Simulation summary

CsLaTe2 (#160) by RS-DDH → theoretical band gap Eg 2.71 eV
CdI2-type tin diselenide, +3% axial strain in the [11-20] direction by LDA → lowest optical phonon frequency at Γ (imaginary shown as negative) 130.8 cm-1
ZrRu2Sn (#225) by r2SCAN+SOC → cell volume per atom 16.6 A^3/atom
BaCu2O3 (#65) by LDA (remark: doubtful: it includes the strain energy of another functional's geometry) → ΔHf -1.49 eV/atom
Cr2O (#164) by SevenNet-l3i5 (machine-learned potential) (remark: not the ground state) → cell volume per atom 14.8 A^3/atom
RbKAgP (#11) by r2SCAN → theoretical band gap Eg 1.46 eV
Sr2AuP (#166) by HSE06 → ΔHf -0.93 eV/atom
MgCdInBi (Pmmm) by HSE06 → ΔHf -0.05 eV/atom
Al2AsSb (#25) by LDA → cell volume per atom 25.3 A^3/atom
RhPt3 (#221) by RPA@r2SCAN → ΔHf -0.02 eV/atom
Nb3Hg (#223) by PBEsol → theoretical band gap Eg 0.00 eV
Sr3PbS4 (P4/mmm) by DD-RSH-CAM → theoretical minimum direct energy gap 2.275 eV